DFT results

Ga2AlSb3 (space group I-4m2) was studied in r2SCAN, where its Kurtz–Perry effective second-harmonic generation coefficient dKP equals 165 pm/V, its maximum second-order NLO coefficient d for co-polarized fundamental and SH waves equals 226 pm/V and its Miller's delta equals 0.092 pm/V.
Within r2SCAN, Ca3BCNCl2 (space group #62) (300 K) is found to have a third-order anharmonic force in classically sampled thermal configurations as a percent of the harmonic force of 17, a percent of heat-carrying phonon scattering due to four-phonon processes of 11 and a 100 × κC/(κP + κC) of 11.